Computed values

According to r2SCAN+rVV10, Zn2InAsTe2 (010) in Imm2, orthorhombic has an ionisation energy of 5.2 eV.